* Ti2AlC MAX phase (P63/mmc), dilute Mo solute: r2SCAN (remark: it replaces Ti) heat of solution ΔH_sol at the solubility limit 0.34 eV, solute relaxation volume -3.6 Å³ per solute atom
* G-phase Ti6Ni16Si7, dilute limit of La doping: r2SCAN (remark: it replaces Ti) heat of solution ΔH_sol at the solubility limit 1.69 eV, solute relaxation volume 13.9 Å³ per solute atom
* Sr2Bi2Ti2OF2 (No. 139), dilute limit of Al doping: r2SCAN (remark: it replaces O) heat of solution ΔH_sol at the solubility limit 1.58 eV, solute relaxation volume 28.9 Å³ per solute atom
* Zr3Ge (P42/n), dilute Ga solute: r2SCAN (remark: it replaces Ge) heat of solution ΔH_sol at the solubility limit 0.14 eV, solute relaxation volume 1.0 Å³ per solute atom
* Cr2B (I4/mcm), dilute As solute: r2SCAN (remark: it replaces Cr) heat of solution ΔH_sol at the solubility limit 2.73 eV, solute relaxation volume 4.5 Å³ per solute atom
* Hf5Ge3 (No. 193), dilute limit of Bi doping: r2SCAN (remark: it replaces Ge) heat of solution ΔH_sol at the solubility limit 0.88 eV, solute relaxation volume 10.8 Å³ per solute atom
* A15 V3Ni, dilute limit of W doping: r2SCAN (remark: it replaces Ni) heat of solution ΔH_sol at the solubility limit 0.33 eV, solute relaxation volume 6.5 Å³ per solute atom
* HfTi7N8 (Fm-3m), dilute Al solute: r2SCAN (remark: it replaces Hf) heat of solution ΔH_sol at the solubility limit 0.79 eV, solute relaxation volume -6.6 Å³ per solute atom
* Mo15S19 (P63/m), dilute Cu solute: r2SCAN (remark: it replaces S) heat of solution ΔH_sol at the solubility limit 1.23 eV, solute relaxation volume -5.5 Å³ per solute atom
* CuAu-I-type MnIr, dilute limit of Sb doping: r2SCAN (remark: it replaces Ir) heat of solution ΔH_sol at the solubility limit 0.45 eV, solute relaxation volume 9.0 Å³ per solute atom
* LuNi4B (No. 191), dilute limit of Te doping: r2SCAN (remark: it replaces Ni) heat of solution ΔH_sol at the solubility limit 1.50 eV, solute relaxation volume 11.9 Å³ per solute atom
* alpha-WSi2, dilute limit of Al doping: r2SCAN (remark: it replaces Si) heat of solution ΔH_sol at the solubility limit -0.22 eV, solute relaxation volume 2.0 Å³ per solute atom
* Ti4C3N (No. 221), dilute limit of Zn doping: r2SCAN (remark: it replaces N) heat of solution ΔH_sol at the solubility limit 3.05 eV, solute relaxation volume 12.1 Å³ per solute atom, strongest solute–vacancy binding energy among neighboring sites -0.81 eV
* TaMoN (No. 129), dilute limit of Cu doping: r2SCAN (remark: it replaces Ta) heat of solution ΔH_sol at the solubility limit 1.09 eV, solute relaxation volume 0.0 Å³ per solute atom
* 1T-HfTe2 (P-3m1), dilute Ge solute: r2SCAN+rVV10 (remark: it replaces Hf) heat of solution ΔH_sol at the solubility limit 0.72 eV, solute relaxation volume 0.4 Å³ per solute atom
* Zr3Zn3N (No. 227), dilute limit of Al doping: r2SCAN (remark: it replaces Zn) heat of solution ΔH_sol at the solubility limit -0.08 eV, solute relaxation volume 1.8 Å³ per solute atom
* W2C (Pbcn), dilute Ta solute on W's site: r2SCAN heat of solution ΔH_sol at the solubility limit -0.15 eV, solute relaxation volume 1.7 Å³ per solute atom
* D03 Fe3Co (No. 225), dilute limit of Al doping: r2SCAN (remark: it replaces Co) heat of solution ΔH_sol at the solubility limit 0.03 eV, solute relaxation volume 2.1 Å³ per solute atom, solute magnetic moment -0.2 μB
* Nb4CuSi (No. 124), dilute limit of As doping: r2SCAN (remark: it replaces Cu) heat of solution ΔH_sol at the solubility limit -0.66 eV, solute relaxation volume 2.6 Å³ per solute atom
* D022 TiAl3 (I4/mmm), dilute Ag solute: r2SCAN (remark: it replaces Ti) heat of solution ΔH_sol at the solubility limit 0.56 eV, solute relaxation volume 2.8 Å³ per solute atom
* B20 MnSi, dilute limit of P doping: r2SCAN (remark: it replaces Si) heat of solution ΔH_sol at the solubility limit 0.37 eV, solute relaxation volume -1.7 Å³ per solute atom, solute magnetic moment -0.1 μB
* hexagonal WC (No. 187), dilute limit of Ru doping: r2SCAN (remark: it replaces W) heat of solution ΔH_sol at the solubility limit 0.83 eV, solute relaxation volume -1.7 Å³ per solute atom
* SrCo2Al9 (No. 191), dilute limit of Mo doping: r2SCAN (remark: it replaces Co) heat of solution ΔH_sol at the solubility limit 1.98 eV, solute relaxation volume 13.7 Å³ per solute atom
* vasilite (Pd16S7), dilute limit of As doping: r2SCAN (remark: it replaces S) heat of solution ΔH_sol at the solubility limit 0.63 eV, solute relaxation volume 3.6 Å³ per solute atom
* Co3Ru (No. 187), dilute limit of Ni doping: r2SCAN (remark: it replaces Ru) heat of solution ΔH_sol at the solubility limit -0.42 eV, solute relaxation volume -3.6 Å³ per solute atom
* YbPdIn2 (No. 63), dilute limit of Mn doping: r2SCAN (remark: it replaces In) heat of solution ΔH_sol at the solubility limit 0.28 eV, solute relaxation volume -4.7 Å³ per solute atom, solute magnetic moment 4.2 μB
* Y2RhSi2 (No. 12), dilute limit of As doping: r2SCAN (remark: it replaces Si) heat of solution ΔH_sol at the solubility limit 0.92 eV, solute relaxation volume 0.8 Å³ per solute atom
* NiBi3 (No. 62), dilute limit of Si doping: r2SCAN+rVV10 (remark: it replaces Bi) heat of solution ΔH_sol at the solubility limit 2.15 eV, solute relaxation volume -4.6 Å³ per solute atom
* rocksalt VN (No. 225), dilute F_N center: r2SCAN heat of solution ΔH_sol at the solubility limit 1.02 eV, solute relaxation volume 4.4 Å³ per solute atom
* Sr2Cr3As2O2 (No. 139), dilute limit of P doping: r2SCAN (remark: it replaces As) heat of solution ΔH_sol at the solubility limit -0.09 eV, solute relaxation volume -3.2 Å³ per solute atom
* rocksalt TiC (No. 225), dilute Hf_Ti center: r2SCAN heat of solution ΔH_sol at the solubility limit 0.45 eV, solute relaxation volume 5.2 Å³ per solute atom
* WC-type ZrTe, dilute limit of Ba doping: r2SCAN (remark: it replaces Zr) heat of solution ΔH_sol at the solubility limit 3.60 eV, solute relaxation volume 28.5 Å³ per solute atom